Calculations on an N atom (in NH; bonded to H, and to N of the surface; accepting an H bond from N) of reacted atomic N (turned into NH (with H from the slab, on N)) on β-Si3N4(0001) surface with 6.0 NH2 and 6.0 NH groups per nm² (adsorbed at a surface density of 0.67 × 10¹⁴ per cm²) with r²SCAN ΔSCF on r²SCAN+rVV10 geometries (remark: its lab check passed, but had no case like this; other products may be lower; less sure, as electrons probably drifted into a level that the hole pulls down; about the mean of a spin-split line) yield an EB(N 1s) (adsorbate-free surface E_vac = 0, calibrated to one experimental line) of 402.55 eV, a N 1s CLS relative to the substrate component of 2.13 eV and a relaxation contribution to the N 1s chemical shift with respect to the substrate peak of 0.32 eV.